Calculated properties

Compound  Symmetry  Case  Theory  Remark  Result
Ca2AuGa  Amm2  -  r2SCAN meta-GGA  -  mean Bader charge on calcium atoms 1.36 e; mean Bader charge on gold atoms -1.71 e; mean Bader charge on gallium atoms -1.01 e
LaNiAs₂  Cmcm, #63  -  r2SCAN meta-GGA  -  R(450 nm) 45 %; R(550 nm) 49 %; R(633 nm) 51 %; R(650 nm) 51 %
Ca₂RhPdN  P4/mmm, #123  -  r2SCAN meta-GGA  -  ⟨V_Bader⟩(Ca) 13.1 Å^3; ⟨V_Bader⟩(Rh) 22.9 Å^3; ⟨V_Bader⟩(Pd) 31.0 Å^3; ⟨V_Bader⟩(N) 12.3 Å^3
YMgAu  P6̄2m, #189  -  r2SCAN meta-GGA  -  resistivity × MFP, worst axis 24.7 ×10⁻¹⁶ Ω m²
Na₂BaNp₂O₇  I4/mmm, #139  -  r2SCAN shifted to the HSE06 gap  -  static refractive index n(0) 2.00; clamped-ion dielectric permittivity ε(∞) 4.00; refractive index at 589 nm 2.07; long-wavelength birefringence 0.027; Δn at 589 nm 0.060; E_onset (direct absorption, α = 1/μm) 2.97 eV
Pd₃AuSb₈  R3̄, #148  -  r2SCAN meta-GGA  -  D(EF) with spin-orbit interaction 0.30 per eV per atom
Sc4NSe2S  P2/m  -  r2SCAN meta-GGA  metallic, and in good metals electrons carry most of the heat  ratio of bulk modulus to shear modulus 1.46; longitudinal acoustic velocity 6.73 km s⁻¹; sound velocity vT (shear mode) 4.03 km s⁻¹; Debye velocity 4.46 km s⁻¹; Debye temp. 513 K; minimum lattice thermal conductivity 1.2 W/(m·K)
Mn₂Ni₃Pt₂  C2/m, #12  -  r2SCAN meta-GGA  -  maximum sphere-projected spin moment 3.79 Bohr magnetons
KTiCl₄  C2/c, #15  -  HSE06 hybrid DFT  -  calculated band gap 2.56 eV
YIn₂Ga  P4/mmm, #123  -  r2SCAN meta-GGA  -  mean Bader charge on yttrium atoms 1.48 e; mean Bader charge on indium atoms -0.41 e; mean Bader charge on gallium atoms -0.66 e
Sn₂OF₂  C2/m, #12  -  r2SCAN + SOC  -  VB spin splitting 0.00 meV; α (VB spin splitting) 0.00 eV Å; conduction band spin-splitting energy 0.00 meV; linear spin-splitting coefficient of the conduction band 0.00 eV Å
Nb4VMo5  P4/mmm  -  r2SCAN meta-GGA  -  elastic shear modulus 70.6 GPa; E-modulus 192 GPa; Poisson's ratio ν 0.36; crystallographic density Dx 9.25 g/cm^3; bulk modulus (K) 228 GPa; elastic anisotropy (universal index) 1.1
Ca₂Pd₃O₈  R3̄m, #166  -  r2SCAN shifted to the HSE06 gap  -  refractive index for 589 nm light polarised normal to the c axis 2.61; nc(589 nm) 2.36
FeSn₃  I4₁/acd, #142  -  r2SCAN meta-GGA  -  Js 0.29 T; Fermi-level spin polarization -7 %
LaAg₄Al₂  I4/mmm, #139  -  r2SCAN meta-GGA  -  bare intraband plasma frequency ħω_p 4.68 eV; smallest principal Drude plasma energy ħω_p 4.55 eV; lowest bulk plasmon energy 11.33 eV; Q_LSP (−ε′/ε″) at 633 nm 0.07; percentage of solar radiation absorbed by an opaque slab 39 %; visible light transmittance of a 10 nm film 20 %
RbK₂AuO₂  Pnnm, #58  -  r2SCAN meta-GGA  -  energy separation ΔE to the next valence band 0.00 eV
Eu2Rh3Ga9  Cmcm  -  r2SCAN meta-GGA  -  first-neighbor distance r(Rh–Ga) 2.59 Å; first-neighbor distance r(Eu–Ga) 3.07 Å
Sr₂YMn₂GaO₇  Ima2, #46  -  r2SCAN+U  -  formation energy from the elements -2.73 eV/atom
KHgPaCl₆  P3̄1c, #163  -  r2SCAN+rVV10  -  ⟨V_Bader⟩(K) 22.8 Å^3; ⟨V_Bader⟩(Hg) 42.2 Å^3; ⟨V_Bader⟩(Pa) 17.7 Å^3; ⟨V_Bader⟩(Cl) 34.7 Å^3
CaLaIn  P3m1, #156  -  r2SCAN meta-GGA  -  La 5d orbital occupancy per atom 2.2; barycentre of the filled part of the La 5d band referenced to the Fermi energy -1.32 eV; La 4f orbital occupancy per atom 0.1; barycentre of the filled part of the La 4f band referenced to the Fermi energy -0.66 eV; In 5s orbital occupancy per atom 1.3; barycentre of the filled part of the In 5s band referenced to the Fermi energy -5.15 eV
Sr₂CrTaO₆  I4/m, #87  -  r2SCAN+U shifted to the HSE06 gap  -  E_onset (direct absorption, α = 1/μm) 4.79 eV; calculated absorption edge offset above Eg 0.83 eV; E_onset (direct absorption, α = 10/μm) 5.02 eV; direct-transition absorption coefficient α(589 nm) 0.00 per μm; ideal solar cell efficiency for a 0.5 μm thick absorber with direct absorption only 0.0 %
Ca3Co4Si4  I-43m  -  r2SCAN meta-GGA  -  absorptive part of the interband relative permittivity at 3 eV 12; absorptive part of the interband relative permittivity at 5 eV 8.5
Sc2Co3Sn  P63/mmc  -  r2SCAN + SOC  -  magnetocrystalline anisotropy constant -0.72 MJ/m³; MAE -0.14 meV per magnetic atom; spin magnetization μ₀M 0.44 T
Sr₂Sn₃Ge  Imm2, #44  119Sn Mössbauer spectrum  r2SCAN meta-GGA  -  mean IS (vs. CaSnO₃ or SnO₂) 2.25 mm/s